First-principles data

LDA run on TaRhCoZn in I-4m2, (100) surface, 4.0 Å film finished: density of states within about 0.2 eV of the Fermi level = 0.797 states/eV per atom
HSE06 run on hexagonal BaAuSn in No. 187, (11-20) facet, t_film = 12.2 Å finished: density of states within about 0.2 eV of the Fermi level = 0.419 states/eV per atom
PBEsol run on Mg2Zr2Zn, (001) film, about 10 Å thick (on the ordered crystal's own axes), with Cd for the outermost Mg finished: density of states within about 0.2 eV of the Fermi level = 0.658 states/eV per atom
HISS run on tetragonal Pt2ZnGa2 in No. 127 finished: density of states within about 0.2 eV of the Fermi level = 0.145 states/eV per atom
BEEF-vdW run on monoclinic Y3Se2S2 in No. 12, (001) facet, t_film = 13.6 Å finished: density of states within about 0.2 eV of the Fermi level = 0.280 states/eV per atom
LDA run on tetragonal Mo2RuNi in No. 139 finished: density of states within about 0.2 eV of the Fermi level = 0.556 states/eV per atom, mean Fermi velocity = 6.070 10⁵ m/s
PBEsol run on Rh5Cu in C2/m, (010) surface, 5.6 Å film finished: density of states within about 0.2 eV of the Fermi level = 1.830 states/eV per atom
vdW-DF2 run on monoclinic La3Pt4Ge2 in No. 12, (010) facet, t_film = 8.6 Å finished: density of states within about 0.2 eV of the Fermi level = 0.782 states/eV per atom
r²SCAN run on rhombohedral CsPrS2 in No. 166 (remark: doubtful: the cell isn't fully relaxed) finished: density of states within about 0.2 eV of the Fermi level = 1.539 states/eV per atom, mean Fermi velocity = 0.456 10⁵ m/s, spin polarisation near the Fermi level = 100 %, largest spin moment on one atom = 1.898 μB
HSEsol run on NbW4Mo5 in P4/mmm, (101) surface, 9.3 Å film finished: density of states within about 0.2 eV of the Fermi level = 0.631 states/eV per atom
r2SCAN+rVV10 run on PtPd2Te3Se3 in R3, sheet, 4 layers finished: density of states within about 0.2 eV of the Fermi level = 0.384 states/eV per atom
PBEsol run on hexagonal ZrNb3N4 in No. 187 finished: density of states within about 0.2 eV of the Fermi level = 0.213 states/eV per atom, shear modulus (Hill average) = 197.4 GPa, Young's modulus (Hill average) = 491.1 GPa, elastic constant C11 = 589.9 GPa, elastic constant C12 = 195.2 GPa, elastic constant C13 = 164.9 GPa
PBEsol run on monoclinic La2Ru2Ga2C in No. 12, (100) facet, t_film = 12.9 Å finished: density of states within about 0.2 eV of the Fermi level = 0.636 states/eV per atom
r2SCAN+SOC run on orthorhombic HfTiNbSi6 in No. 44, (110) facet, t_film = 9.1 Å finished: density of states within about 0.2 eV of the Fermi level = 0.476 states/eV per atom
r²SCAN run on Ta3In, (110) film, about 7 Å thick, with Mg for the outermost In finished: density of states within about 0.2 eV of the Fermi level = 0.993 states/eV per atom
r2SCAN+SOC run on tetragonal CaPtGeSi2 in No. 107 finished: density of states within about 0.2 eV of the Fermi level = 0.250 states/eV per atom
r2SCAN+D3(BJ) run on monoclinic AgSeO3 in No. 11 finished: density of states within about 0.2 eV of the Fermi level = 0.658 states/eV per atom
PBEsol run on hexagonal EuCdPb in No. 186, (11-20) facet, t_film = 7.5 Å finished: density of states within about 0.2 eV of the Fermi level = 1.687 states/eV per atom, spin polarisation near the Fermi level = 76.98 %, largest spin moment on one atom = 6.934 μB
HISS run on Nb3MoCN2 in Immm, (100) surface, 8.7 Å film finished: density of states within about 0.2 eV of the Fermi level = 0.333 states/eV per atom
LDA run on tetragonal Sc4ZrAg in No. 123 finished: density of states within about 0.2 eV of the Fermi level = 1.568 states/eV per atom
HSE06 run on monoclinic Y3CoTe in No. 11, (110) facet, t_film = 3.5 Å finished: density of states within about 0.2 eV of the Fermi level = 0.665 states/eV per atom
PBEsol run on cubic ScTiIrNi in No. 216, (110) facet, t_film = 10.9 Å finished: density of states within about 0.2 eV of the Fermi level = 0.808 states/eV per atom
r²SCAN run on rhombohedral Sc2SbS in No. 160, (11-20) facet, t_film = 5.6 Å finished: density of states within about 0.2 eV of the Fermi level = 0.600 states/eV per atom
PBEsol run on Sc3RhNi2Sn3, (10-10) film, roughly 13 angstroms thick, using the ordered phase's crystallographic axes finished: density of states within about 0.2 eV of the Fermi level = 0.626 states/eV per atom
r2SCAN+rVV10 run on Ge2Si2C in Cm, (010) surface, 5.4 Å film finished: density of states within about 0.2 eV of the Fermi level = 0.396 states/eV per atom
AM05 run on Mn3B2 in P4/mbm, (101) surface, 6.4 Å film finished: density of states within about 0.2 eV of the Fermi level = 0.907 states/eV per atom, spin polarisation near the Fermi level = 17.28 %, largest spin moment on one atom = 3.071 μB
PBEsol run on monoclinic Sc6SiSe3S2 in No. 12, (010) facet, t_film = 5.6 Å finished: density of states within about 0.2 eV of the Fermi level = 0.427 states/eV per atom
TM run on tetragonal BaAg2BiAs in No. 129 (remark: doubtful) finished: density of states within about 0.2 eV of the Fermi level = 0.316 states/eV per atom
WC run on Mg3Y3Rh2Zn in P-62m, (10-10) surface, 6.4 Å film (remark: doubtful) finished: density of states within about 0.2 eV of the Fermi level = 0.738 states/eV per atom
SOGGA run on orthorhombic LaIrIn4 in No. 51, (001) facet, t_film = 7.4 Å finished: density of states within about 0.2 eV of the Fermi level = 0.683 states/eV per atom
mBEEF run on tetragonal RuRh4 in No. 87, (001) facet, t_film = 5.7 Å finished: density of states within about 0.2 eV of the Fermi level = 1.415 states/eV per atom
r²SCAN run on rhombohedral PtPdNi2 in No. 160, (11-20) facet, t_film = 4.0 Å finished: density of states within about 0.2 eV of the Fermi level = 0.839 states/eV per atom, spin polarisation near the Fermi level = -58.35 %, largest spin moment on one atom = 1.069 μB